## monoclinic In5GaAs2Sb4 (space group Pm, #6), neutral Sb self-interstitial, 24-atom cell, from the pure elements
PBEsol results
ΔE_f: 0.95 eV

## monoclinic Cs2Pb2STe2 (space group C2/m, #12), neutral Cs vacancy defect, 28-atom cell, from the pure elements
HSE06 results
remark: doubtful: it includes the strain energy of another functional's geometry
ΔE_f: 2.34 eV

## PbSiO3 (space group P2/c), neutral Pb vacancy (site 1 of 3), 60-atom cell, from the pure elements
PBEsol results
ΔE_f: 4.51 eV

## tetragonal La2PtAu3Al4 (space group P-4m2, #115), neutral La vacancy defect, 30-atom cell, from the pure elements
PET-OMAD-S (machine-learned potential) results
ΔE_f: 3.58 eV

## tetragonal Pb7S5Se2 (space group I4/mmm, #139), neutral antisite Pb on the Se sublattice, 28-atom cell, from the pure elements
r²SCAN results
ΔE_f: 2.35 eV

## monoclinic TaPt4 (space group C2/m, #12), neutral interstitial N atom, 30-atom cell, Pt-rich
r2SCAN+D3(BJ)+SOC results
remark: doubtful: it includes the strain energy of another functional's geometry
ΔE_f: 0.93 eV

## BeCu2Cl4 (space group I-42m), neutral Cu interstitial, 35-atom cell, from the pure elements
BEEF-vdW results
remark: doubtful: it includes the strain energy of another functional's geometry
ΔE_f: 2.81 eV

## tetragonal Sc5Pd2Au (space group I4/mcm, #140), neutral Sc vacancy defect (12-fold site), 32-atom cell, from the pure elements
HSE06 results
remark: doubtful: it includes the strain energy of another functional's geometry
ΔE_f: 2.16 eV

## trigonal HfZr2PtTe8 (space group P3m1, #156), neutral Zr vacancy defect (site 2 of 2), 36-atom cell, from the pure elements
HSE06+D3(BJ) results
remark: doubtful: it includes the strain energy of another functional's geometry
ΔE_f: 5.98 eV

## tetragonal AlTiTaO6 (space group P42nm, #102), neutral antisite Ta on the Al sublattice, 36-atom cell, from the pure elements
PET-OMat-S+D3(BJ) (machine-learned potential) results
ΔE_f: 1.47 eV

## trigonal Ga3Al3N4As2 (space group P3m1, #156), neutral As vacancy defect (next to 3 Al and 1 Ga), 36-atom cell, from the pure elements
SCAN+rVV10 results
remark: doubtful: it includes the strain energy of another functional's geometry
ΔE_f: -0.70 eV

## cubic Ir7Pt (space group Fm-3m, #225), neutral antisite Pt on the Ir sublattice (next to 10 Ir and 2 Pt), 32-atom cell, Pt-rich
PBEsol results
ΔE_f: 0.11 eV

## cubic HfPtCuIn (space group F-43m, #216), neutral interstitial O atom, 32-atom cell, from the pure elements
r²SCAN results
ΔE_f: -1.57 eV

## trigonal AuNiBi2 (space group P-3m1, #164), neutral Bi vacancy defect, 36-atom cell, from the pure elements
LDA results
remark: doubtful: it includes the strain energy of another functional's geometry
ΔE_f: 2.02 eV

## ZrTiSnS6, neutral Sn-on-Ti antisite in a sheet, 36-atom cell, from the pure elements
r²SCAN results
remark: doubtful
ΔE_f: 3.04 eV

## trigonal Ga3Al3N5As (space group P3m1, #156), neutral Ga vacancy defect (site 2 of 3), 48-atom cell, from the pure elements
SevenNet-0 (machine-learned potential) results
ΔE_f: 2.14 eV

## monoclinic PtPdTe2Se2 (space group Pc, #7), neutral antisite Pd on the Te sublattice (next to 1 Pd, 2 Pt and 1 Se), 24-atom cell, from the pure elements
r2SCAN+SOC results
remark: doubtful: it includes the strain energy of another functional's geometry
ΔE_f: 0.49 eV

## orthorhombic Zr5C4N (space group Immm, #71), neutral antisite N on the C sublattice (site 1 of 2), 30-atom cell, from the pure elements
r2SCAN+SOC results
remark: doubtful: it includes the strain energy of another functional's geometry
ΔE_f: -1.95 eV

## orthorhombic Pt2Pd5Al (space group Pbam, #55), neutral interstitial N atom, 32-atom cell, from the pure elements
PBEsol results
ΔE_f: 1.88 eV

## monoclinic La6As2SeS3 (space group C2/m, #12), neutral S self-interstitial, 36-atom cell, from the pure elements
SevenNet-0 (machine-learned potential) results
ΔE_f: 0.49 eV

## Nb2RuSi2 (space group C2/m), neutral H interstitial, 30-atom cell, from the pure elements
AM05 results
remark: doubtful: it includes the strain energy of another functional's geometry
ΔE_f: -0.53 eV

## trigonal SrHfB2C2 (space group P-3m1, #164), neutral Sr vacancy defect, 24-atom cell, from the pure elements
PET-OMAD-S (machine-learned potential) results
ΔE_f: -0.85 eV

## cubic ordered Hf0.5Zr0.5V2 (space group F-43m, #216), neutral Hf vacancy defect, 24-atom cell, from the pure elements
LDA results
remark: doubtful: it includes the strain energy of another functional's geometry
ΔE_f: 3.45 eV

## orthorhombic InGa3As3Sb (space group Amm2, #38), neutral Ga vacancy defect (next to 2 As and 2 Sb), 32-atom cell, from the pure elements
GAM results
remark: doubtful: it includes the strain energy of another functional's geometry
ΔE_f: 1.77 eV